r2SCAN+rVV10 run on near-interface Ga dangling bond with three N back-bonds at SiO2 on both polar faces of Al0.25Ga0.75N, 0.6 Å into the Al0.25Ga0.75N from interface 1, the metal face, (0001), of Al0.25Ga0.75N against SiO2, total charge 0, reaction: among the atoms of Ga• + HF, a step that breaks O-H and forms O-H (remark: one path at one site in one model; a more direct path may be much lower; more than one step, with one saddle converged; not checked against measurements) finished: barrier height for the reverse reaction = 0.55 eV
ωB97M-V//r2SCAN+rVV10 run on clean AlN(0001)-2×2 with Al adatoms, reaction GeH4(g) → GeH3* + H* (dissociative adsorption; GeH3 goes to the Al rest atom and H to the Al adatom) at an adatom and the nearest rest atom (bare Al and bare Al), 1.00 nm² cell (remark: r2SCAN+rVV10 missed its lab check on barriers; one fragment hasn't reached its own site; other bonds change too; the product isn't quite the equation's) finished: activation energy for the back reaction = 1.36 eV
r2SCAN run on O_3≡Si• defect near the interface of SiO2 on the polar faces of 4H-SiC, 4.6 Å into the amorphous SiO2 from interface 1, the Si face, (0001), of 4H-SiC against SiO2, total charge 0, reaction: Si-Cl + H2O → Si-OH + HCl (remark: one path at one site in one model; an end point may not be fully relaxed; a higher saddle may be missing; the path dips below its end; the products have a lower arrangement; not checked against measurements) finished: barrier height for the reverse reaction = 1.25 eV
r2SCAN run on As DB with one Al, one Ga and one In back bond near the Al2O3/As-terminated In0.5Ga0.5As(001) interface, 1.0 Å into the In0.5Ga0.5As from interface 2, the lower As-terminated (001) face of In0.5Ga0.5As against Al2O3, total charge +1, reaction: As-H → bare As + H in a nearby bond (remark: one path at one site in one model; the bonds that change differ from those named; an end point may not be fully relaxed; more than one step, with one saddle converged; the products have a lower arrangement; not checked against measurements) finished: barrier height for the reverse reaction = 0.61 eV
HISS run on a-Al2O3/a-InGa3Zn2O8 interface with a nearby oxygen vacancy, 5.2 Å into the amorphous Al2O3 from interface 1, total charge +2, reaction: H in the O vacancy + H on a nearby anion → the vacancy + H2 (remark: one path at one site in one model; the H2 is bound to the site; the products have a lower arrangement; not checked against measurements) finished: barrier height for the reverse reaction = 0.08 eV
HSE06 run on a-HfO2/a-SiO2 interface with a nearby oxygen vacancy, 5.4 Å into the amorphous SiO2 from interface 1, total charge 0, reaction: Si-Si + H2 → Si-H + H-Si (remark: one path at one site in one model; the products have a lower arrangement; not checked against measurements) finished: barrier height for the reverse reaction = 1.80 eV, reaction energy (negative = exothermic) = 1.59 eV
RPBE run on Si dangling bond back-bonded to two N and one O near the Si4O5N2/Si(001) interface, 1.9 Å into the amorphous Si4O5N2 from interface 1, total charge 0, reaction: Si-H + NH3 → Si-NH2 + H2 (remark: one path at one site in one model; a route with other bond changes is lower; an end point may not be fully relaxed; more than one step, with one saddle converged; not checked against measurements) finished: barrier height for the reverse reaction = 2.57 eV
HSE06-D3(BJ)//r2SCAN+rVV10 run on (2×1) Si(100) with H on every dimer atom, one each, etch step Cl(g) → Cl (on its neighbour Si), with none of the surface's bonds parted (the first reaction of Cl• near the Si-Si back bond of (*Si)2SiCl2; once the site has reacted with 1 HCl), surface area of 1.18 nm² per cell (remark: this method missed its lab check on barriers; a barrierless path may exist; a structure isn't fully relaxed; another bond may react more easily; its electronic state is in doubt; semilocal DFT tends to lower or remove radicals' barriers; the etchant has already bound at the start; the saddle covers only part of the step; the saddle may be that of another motion) finished: energy barrier for the back reaction = 0.31 eV